Calculated properties

When a nanosheet of Al2Ga2TeSeS2 is calculated with SCAN (remark: doubtful: it includes the strain energy of another functional's geometry), the mixing enthalpy ΔH_mix with respect to Ga4TeSeS2 and Al4TeSeS2 in the same 2D structure is -26.46 meV/atom.